Simulation summary

Calculations on Ga on Si's site near the interface of amorphous SiO2 on amorphous InGaZnO4 (5.7 Å into the amorphous SiO2 from interface 2, at a site bonded to 4 O) with HSE06 (remark: one site in one model; a metastable level; involves a charge at which the stack's own anions bond to each other; this method missed its lab check) yield a transition level above valence band of amorphous InGaZnO4 (+1/0) of 1.46 eV, a transition level below conduction band of amorphous InGaZnO4 (+1/0) of 1.16 eV, a transition level above valence band of amorphous SiO2 (+1/0) of 2.24 eV and a transition level below conduction band of amorphous SiO2 (+1/0) of 5.23 eV.